DFT results

Formula & Functional & Remark & Energy difference ΔE with respect to the P4/ncc phase [meV/atom] \\
\hline
ReO3-type WO$_{3}$ & revPBE & doubtful: it includes the strain energy of another functional's geometry & 26.96 \\